| Compound | Space group | Case | Functional | Remark | Top optical phonon [cm⁻¹] | measured |
|---|---|---|---|---|---|---|
| PtFrF6 | R-3m, no. 166 | +1% biaxial strain in the (0001) plane | HSE06 | doubtful: the cell isn't fully relaxed; without LO-TO splitting | 646 | - |
| rock-salt SnTe | Fm-3m | - | PET-OMAD-S (machine-learned potential) | without LO-TO splitting | 32 | zone-centre TO phonon 3.2 meV (rock salt, 4 K) |
| Al7Ag | P4/mmm, no. 123 | - | PBEsol | without LO-TO splitting | 311 | - |
| PdHfGeSi | Pmn2_1, no. 31 | - | PET-OMat-S (machine-learned potential) | without LO-TO splitting | 343 | - |